## MnGa(101) [P4/mmm]/Ru(0001) [P6₃/mmc] stack
r2SCAN+rVV10 results
work of separation: 4.54 J/m²
shortest distance across: 2.62 Å
contact potential: -0.542 eV

## HfO₂(010) [Pbca]/Si(110) [Fd3̄m] stack
r2SCAN+rVV10 results
work of separation: 2.08 J/m²
shortest distance across: 1.73 Å
interface dipole: -1.07 eV

## Ho(101̄1) [P6₃/mmc]/AuSn₄(001) [Ccce] stack
r2SCAN+rVV10 results
work of separation: 2.64 J/m²
shortest distance across: 2.85 Å
contact potential: -1.07 eV

## R-3m PtCoO2(0001) on Fd-3m ZnGa2O4(111), fit 3
r2SCAN+rVV10 results
remark: this method failed a lab check: work of separation
work of separation: 3.95 J/m²

## C2/c BeP2(110) on F-43m AlSb(110)
r2SCAN+rVV10 results
work of separation: 0.760 J/m²
shortest distance across: 2.32 Å
interface dipole: 0.532 eV

## Fm-3m Rb2O(110) on Pm-3m SrTiO3(110)
r2SCAN+rVV10 results
work of separation: 0.623 J/m²
shortest distance across: 2.29 Å
interface dipole: -1.66 eV

## Im-3m Li(111) on P4/mmm NbIr(101)
r2SCAN+rVV10 results
work of separation: 2.10 J/m²
shortest distance across: 2.57 Å
contact potential: -1.49 eV

## TaO₂(100) [P4₂/mnm]/GaN(110) [F4̄3m] stack
r2SCAN+rVV10 results
remark: this method failed a lab check: work of separation
work of separation: 1.55 J/m²

## Cu₁₅Si₄(100) [I4̄3d]/YN(100) [Fm3̄m] stack
r2SCAN+rVV10 results
remark: this method failed a lab check: work of separation
work of separation: 2.14 J/m²

## Pd₃Sn(111) [Pm3̄m]/Bi₃Se₄(0001) [R3̄m] stack
r2SCAN+rVV10 results
work of separation: 1.09 J/m²
shortest distance across: 2.52 Å
contact potential: -0.00133 eV

## Cmcm YGe(001) on P21/c Ca3WO6(10-1)
r2SCAN+rVV10 results
remark: this method failed a lab check: work of separation
work of separation: 1.46 J/m²

## SrTiO₃(100) [Pm3̄m]/PbS(100) [Fm3̄m] stack
r2SCAN+rVV10 results
work of separation: 0.600 J/m²
shortest distance across: 2.61 Å
interface dipole: 0.347 eV

## TaN(112̄0) [P6̄m2]/ZrO₂(110) [Fm3̄m] stack
r2SCAN+rVV10 results
remark: this method failed a lab check: work of separation
work of separation: 3.25 J/m²

## In(101)/Mo-terminated MoC(0001) (tungsten carbide type)
r2SCAN+rVV10 results
work of separation: 2.85 J/m²
work of adhesion (at most twice the metal's surface energy): 1.03 J/m²
contact angle: 0 degrees
spacing: 2.40 Å

## Ti₃AlC(100) [Pm3̄m]/Al(100) [Fm3̄m] stack
r2SCAN+rVV10 results
work of separation: 2.59 J/m²
shortest distance across: 2.61 Å
contact potential: -0.705 eV

## Rb₂S₃(100) [Cmc2₁]/CuAlTe₂(110) [I4̄2d] stack
r2SCAN+rVV10 results
work of separation: 0.661 J/m²
shortest distance across: 2.23 Å
interface dipole: -1.24 eV

## CdZnTe₂(100) [P4̄m2] [zincblende (110)]/HfSe₂(0001) [P3̄m1] stack
r2SCAN+rVV10 results
work of separation: 0.193 J/m²
shortest distance across: 3.51 Å
interface dipole: -0.0462 eV

## TmAu(111) [Pm3̄m]/Mg(0001) [P6₃/mmc] stack
r2SCAN+rVV10 results
work of separation: 2.00 J/m²
shortest distance across: 2.64 Å
contact potential: 0.000709 eV

## V₅Si₃(100) [I4/mcm]/Mo(100) [Im3̄m] stack
r2SCAN+rVV10 results
work of separation: 5.02 J/m²
shortest distance across: 2.24 Å
contact potential: -0.307 eV

## Zr(0001) [P6₃/mmc]/AgInSe₂(110) [I4̄2d] stack
r2SCAN+rVV10 results
remark: this method failed a lab check: work of separation
work of separation: 2.44 J/m²

## HfSe₂(0001) [P3̄m1]/LaNbO₄(110) [C2/c] stack
r2SCAN+rVV10 results
work of separation: 0.339 J/m²
shortest distance across: 2.90 Å
interface dipole: 0.206 eV

## P2/c ZnWO4(010) on I41/a SrWO4(101)
r2SCAN+rVV10 results
work of separation: 0.720 J/m²
shortest distance across: 2.05 Å
interface dipole: 1.37 eV

## PtAl(111) [P2₁3]/SrZnO₂(001) [Pnma] stack
r2SCAN+rVV10 results
remark: this method failed a lab check: work of separation
work of separation: 2.10 J/m²

## CsPbF₃(110) [Pm3̄m]/CuInS₂(101) [I4̄2d] stack
r2SCAN+rVV10 results
work of separation: 0.584 J/m²
shortest distance across: 2.09 Å
interface dipole: -1.50 eV